Computed values

1. CdGeI4 [C2/m, No. 12]: r2SCAN+rVV10 calculated band gap E_g 2.21 eV
2. Sn8Cd3Be4IrP16 [I-4, No. 82]: r2SCAN meta-GGA calculated band gap E_g 0.06 eV
3. Hf3B4 [Immm]: DFT (PBEsol) calculated band gap E_g 0.00 eV
4. SiTeS [P-1, No. 2]: r2SCAN+rVV10 calculated band gap E_g 1.47 eV